First-principles data

Ca(PF6)F in P-1
functional: r²SCAN
electron effective mass: 0.67 m_e

TiF4 in No. 2
functional: r2SCAN+rVV10 shifted to the HSE06 gap
refractive index at 589 nm (at 45° from a): 1.59
refractive index at 589 nm (at 13° from c): 1.61
refractive index at 589 nm (at 23° from b): 1.67

Ba6Sb2PN in P21/c
functional: r2SCAN+rVV10
energy above hull: 64 meV/atom
cohesive energy: 3.87 eV/atom
density: 4.92 g/cm³
formation energy with spin-orbit coupling: -1.143 eV/atom

MnFeZn6 in No. 123
functional: r²SCAN
shear modulus: 51.5 GPa
Young's modulus: 133 GPa
Poisson ratio: 0.29
density: 7.77 g/cm³
hydrostatic bulk modulus: 107 GPa
universal anisotropy index: 1.5

SrZn6Al4 in No. 187
functional: r²SCAN
mean Bader basin volume (Sr): 19.4 Å³
mean Bader basin volume (Zn): 19.5 Å³
mean Bader basin volume (Al): 15.2 Å³

WMn2Pd9 in No. 123
functional: r²SCAN
largest spin moment within a sphere: 4.22 μB

Ca2Ru2O7 in No. 46
functional: r²SCAN
mean Bader basin volume (Ca): 11.9 Å³
mean Bader basin volume (Ru): 9.8 Å³
mean Bader basin volume (O): 12.8 Å³

YSc2In9 in No. 123
functional: r²SCAN
unscreened plasma energy of free electrons: 5.77 eV
lowest plasmon: 12.19 eV
plasmonic quality −ε1/ε2 at 633 nm: 0.60
sunlight absorbed by an opaque piece: 30 %
daylight through a 10 nm film: 18 %
width of hyperbolic range: 0.00 eV

Ca5MnP4 in Cm
functional: r²SCAN
electron effective mass: 1.80 m_e

Ba5Ge2As in No. 140
functional: r²SCAN
mean Bader charge (Ba): 1.09 e
mean Bader charge (Ge): -1.66 e
mean Bader charge (As): -1.96 e

La2Au6Zn in No. 164
functional: r²SCAN
unscreened plasma energy of free electrons: 4.76 eV
lowest plasmon: 11.24 eV
plasmonic quality −ε1/ε2 at 633 nm: 0.63
sunlight absorbed by an opaque piece: 35 %
daylight through a 10 nm film: 32 %
width of hyperbolic range: 0.00 eV

LiAc4PtO8 in No. 65
functional: r²SCAN
volume: 16 Å³/atom

Ca16Si17N34 in F-43m
functional: r²SCAN
density: 3.14 g/cm³

Ca3Mn2Ir2O12 in No. 1
functional: r2SCAN+U
formation energy: -2.0 eV/atom

Sc2Fe3Ir in P63/mmc
functional: r²SCAN
interband ε2 (3 eV): 17
interband ε2 (5 eV): 8.7

2H-AgAlO2
functional: r2SCAN shifted to the HSE06 gap
refractive index at long wavelengths: 2.18
electronic permittivity: 4.77
refractive index at 589 nm: 2.27
birefringence at long wavelengths: 0.079
birefringence at 589 nm: 0.107
Abbe number: 19